DFT results

Formula	Space group	Case	Method	Remark	Result
TiAl3	I4/mmm, No. 139	Ag dopant on an Al site (AgAl), most favorable crystallographically distinct site, rich conditions limited only by the pure elements or spontaneous vacancies, no other intermetallics or compounds included	optB86b-vdW on r2SCAN geometries	not checked against measurements	solution energy of Ag under Ti-rich conditions, relative to bulk Ag 0.44 eV; solution energy of Ag under Al-rich conditions, relative to bulk Ag 0.97 eV
Li atom dissolved interstitially in amorphous AlN	-	q = +1, midgap Fermi level, mean over the most stable site in each supercell	DD-PBE0 on r2SCAN geometries	not checked against measurements; a learned potential made the glass	incorporation energy relative to an isolated Li atom -2.51 eV
interstitial Li atom in hydrogenated amorphous carbon (a-C:H) containing 36 at.% H	-	in the 0 charge state, mean over the most stable site of each cell	r2SCAN	not checked against measurements; the glass is a bond-switching model; charge or spin leaves the guest in some cells	solution energy referenced to bulk Li -0.15 eV; incorporation energy relative to an isolated Li atom -1.73 eV
WSi2	I4/mmm, No. 139	Mo in an interstitial position (Mo_i)	optB86b-vdW on r2SCAN geometries	not checked against measurements; may not be converged with the cell's size	solution energy of Mo relative to bulk Mo 7.70 eV
NiSi	Pnma, No. 62	one P atom captured by the Si monovacancy, P neighbouring 6 Ni and 2 Si, vacancy creation included, P from PH3 precursor giving off H2, Si removed to its elemental phase	RPBE on rescaled r2SCAN geometries	not checked against measurements	solution energy without ZPE correction 0.39 eV; heat of solution with the ZPE correction calculated in r2SCAN 0.22 eV
IrO2	P42/mnm	F trapped at a vacancy of Ir, F next to 2 Ir and 1 O, host O displaced off the lattice sites, including the vacancy's formation, F taken from HF with release of H2, removed Ir referred to the pure element	RPBE on rescaled r2SCAN geometries	not checked against measurements	solution energy without ZPE correction 6.10 eV; heat of solution with the ZPE correction calculated in r2SCAN 6.06 eV
densified vitreous SiO2	-	one Kr atom, guest in the most stable position of one cell, its centre 2.73 Å from the nearest atom of the empty glass, nearest guest–host pair Kr–O at 2.93 Å	PBE0-D3(BJ) on r2SCAN+rVV10 geometries	not checked against measurements; the glass is a bond-switching model	E_sol (vs. free gas, < 0 if bound) 0.29 eV
amorphous SiC:H dielectric whose H atomic fraction is 42% (represented by Si40C44H60)	-	one NH3 molecule, most stable site in a single supercell, center 2.15 Å from the nearest unperturbed host atom, shortest guest–host distance d(H–H) = 1.98 Å	PBE0-D3(BJ) on r2SCAN+rVV10 geometries	not checked against measurements; the glass is a bond-switching model	E_sol (vs. free gas, < 0 if bound) -0.04 eV